DFT results

Q: What does HSE06 ΔSCF on r²SCAN+rVV10 geometries give for a surface In atom (bonded to 4 O, and to N of the adsorbate; 1.1 Å below the adsorbate-free surface's top heavy atom) beside intact adsorbed Zr(NMe2)4 on bare a-InGaZnO4 (coverage 0.86 per nm²) (remark: its lab check passed, but had no case like this; one small patch, and a learned potential made the glass; partly dissociated, with a bond stretched by over 18%; its calibration, in a metal, may not carry over)?
A: The BE(In 3d5/2) relative to E_vac of the surface prior to adsorption (single-line experimental calibration) is 450.28 eV.